First-principles data

With r2SCAN+rVV10, we obtain for Te3S9 [R3] an O$_2$ mass uptake (step 1) of 25.0 %.